Rh3Y2Si (space group P6_3/mmc, #194) by optB86b-vdW -> N(E) within ~0.4 eV of EF 0.522 states/eV per atom
Nb6TaC3N4 (space group Cm, #8), Cl_N defect (site 4 of 4), 1 out of 12 by HSE06 hybrid DFT -> N(E) within ~0.4 eV of EF 0.355 states/eV per atom
AuSrP (space group P-6m2, #187) by PET-OMat-S (machine-learned potential) -> heat of formation -0.9 eV atom⁻¹
ordered LaP0.2As0.8(010) surface (space group Immm, #71), 12.2 Å thick by HSE06 hybrid DFT (remark: doubtful: this k-mesh is coarse for a metal) -> EA 3.8 eV